DFT results

compound; symmetry; system; method; theoretical widest band gap in the vicinity of the Fermi level [eV]; theoretical HOMO-LUMO gap [eV]
CdHg3Zn2Te6; Pm, #6; Se-on-Te substitution (site 3 of 6), substitution level 1/12; GW (G0W0 from r²SCAN); 0.477; 0.477